First-principles data

PBEsol gives the fcc Ag(111) / bcc W(110) junction (lowest layer listed first, 14 and 15 surface cells matched, strain within 1.6%, close-packed rows parallel) (remark: the same calculation in r2SCAN missed its lab check; an idealized interface) a Wad (W on Ag) of 2.98 J/m^2. rev-vdW-DF2 gives the hcp Ru(0001) / one sheet of h-BN / hcp Ru(0001) junction (stacking order bottom→top, 13:16:13 surface-cell matching, strains up to 1.4%, each layer's close-packed direction rotated by 14°, then 14°, relative to the one beneath, sheet aligned by its zigzag rows) (remark: the same calculation in r2SCAN missed its lab check; an idealized interface; a layer is distorted or partly rebuilt) a work of adhesion (between the lower Ru and the h-BN) of 0.89 J/m². PBEsol predicts that fcc-Ir(111)/hcp-Ru(0001)/fcc-Ir(111) with a 7-atomic-layer Ru film (listed from the bottom up, strained by up to 0.4%, close-packed rows parallel, the two leads twinned) (remark: the same calculation in r2SCAN missed its lab check; an idealized interface) has a Ru/upper Ir interface work of adhesion of 5.87 J/m^2. RPBE gives the Al-terminated θ-CuAl2(110) / 3 atomic planes of N-terminated rock-salt TiN(111) / Al-terminated θ-CuAl2(110) junction (listed from the bottom up, matched at 7:19:7 surface cells, strained by up to 1.8%, each crystal's close-packed rows turned from the last one's by 10° then 10°) (remark: the same calculation in r2SCAN missed its lab check; an idealized interface; a layer is distorted or partly rebuilt; a lower structure may exist) a work of adhesion between TiN and upper CuAl2 of 1.14 J/m^2.